{"compound": "AgVSi2O6", "space_group": "C2/c", "method": "PBE+U", "volume [Å³ per atom]": 11.6}